With HSE06 on r²SCAN geometries, we obtain for Ti_Si at the perfect screw dislocation in elemental silicon (space group Fd-3m) (Burgers vector 1/2⟨110⟩, line along ⟨110⟩, core structure: glide set, reconstructed with a double period, one defect per 15.4 Å of line) (remark: the same calculation in r2SCAN missed its lab check) a defect–dislocation interaction energy at defect charge q = 0, with attraction counted as positive of 1.33 eV and a defect–dislocation interaction energy at defect charge q = -1, with attraction counted as positive of 1.45 eV.